Simulation summary

formula & space group & functional & result \\
\hline
LaEuAl8 & Cmmm & GGA-PBE & electronic density of states near the Fermi level (within about 0.2 eV) 0.534 states/eV per atom; spin polarization near E$_{F}$ 13.01 %; maximum local spin moment 6.539 μB \\
A15 V3Pb & Pm-3n & WC & electronic density of states near the Fermi level (within about 0.2 eV) 1.528 states/eV per atom \\